1. Ca10N4Se3S [P1]: vdW-DF3-opt2 energy of mixing from Ca5N2Se2 and Ca5N2S2 in the C2/m structure 1.209 meV/atom